First-principles data

zinc blende Al0.67Sc0.33N with Hf on 6.25% of the cation sites and compensating vacancies on 2.08% of the cation sites, stress-free, one quasi-random Al28Sc16Hf3N48 cell by HSE06 on r²SCAN+rVV10 geometries (remark: this method missed its lab check) => theoretical band gap (counting any defect levels) 2.77 eV
180° domain wall on the (110) plane of Pca2_1 Hf0.5Zr0.5O2, with the tetragonal pattern reversed and the polar layers shifted by half a cell, cations ordered in planes that alternate along c by HSE06 on r²SCAN+rVV10 geometries (remark: not checked against measurements) => theoretical band gap (of a single domain, on the supercell's k-mesh) 5.63 eV, theoretical band gap (with the walls, on the supercell's k-mesh) 5.13 eV, valence-band edge shift with respect to the single domain 0.26 eV, conduction band edge relative to a single domain's -0.24 eV
wurtzite AlN with Be on 6.25% of the cation sites and compensating vacancies on 2.08% of the N sites, stress-free, one quasi-random Al45Be3N47 cell by PBEsol (remark: the same calculation in HSE06 missed its lab check) => theoretical band gap (counting any defect levels) 1.87 eV
LaScO3 (perovskite), (001) film at -2% biaxial strain, space group P21/m by HSE06 on r²SCAN+rVV10 geometries (remark: not checked against measurements) => theoretical band gap 5.87 eV
wurtzite AlN with Ca on 16.7% of the cation sites and Zr on 16.7% of the cation sites, stress-free, one quasi-random Al32Ca8Zr8N48 cell, lowest unconstrained path found for polarization reversal in 48 formula units by HSE06 on r²SCAN+rVV10 geometries => theoretical band gap (at the transition state) 3.06 eV
anatase TiO2 with 1 Be for Ti and 2 interstitial H in 16 formula units, lowest arrangement found, stress-free, space group P1 by DD-PBE0 on r²SCAN+rVV10 geometries (remark: not checked against measurements) => theoretical band gap 3.56 eV
ZB Al0.67Sc0.33N containing 8.33% yttrium (cation basis), stress-free, one quasi-random Al28Sc16Y4N48 cell by r2SCAN (remark: the same calculation in HSE06 missed its lab check) => theoretical band gap (counting any defect levels) 2.92 eV
wurtzite AlN with 4.17% Zn on the cation sublattice and 4.17% O on the anion sublattice, stress-free, one quasi-random Al46Zn2N46O2 cell by LDA (remark: the same calculation in HSE06 missed its lab check) => theoretical band gap (counting any defect levels) 3.95 eV